wurtzite GaN with 33.3% Y on the cation sublattice, (0001) layer biaxially strained by +2%, one Ga32Y16N48 quasirandom cell, no configurational averaging / LDA (remark: not checked against measurements) / lattice constant a: 3.434 Å / lattice constant c: 5.128 Å
polar orthorhombic (Pca21) ZrO2 with Sr on 6.25% of the cation sites and compensating vacancies on 3.12% of the O sites, with the dopants filling adjacent cation planes in turn, normal to the polar phase's c axis, stress-free, Zr30Sr2O62 cell / r²SCAN (remark: not checked against measurements) / lattice constant a: 5.289 Å / lattice constant b: 5.099 Å / lattice constant c: 5.147 Å